| Crystal | Space group | System | Functional | net magnetic moment of the simulation cell (spin only) [μ_B] | Largest single-site spin moment (m_max) [μ_B] |
|---|---|---|---|---|---|
| TiNa₂TeO₆ | No. 146 | F dopant on an O site (site 2 of 2), substitution level 1/18 | PBEsol | 0.995 | 0.140 |